Simulation summary

formula & space group & case & method & negative of the energy of reaction with solid silicon [eV per Si atom] & relative mass increase Δm/m0 for the first Si uptake step [%] \\
\hline
Co6AlSi & P4/mmm & species: Si & r²SCAN & 0.96 & 9.2 \\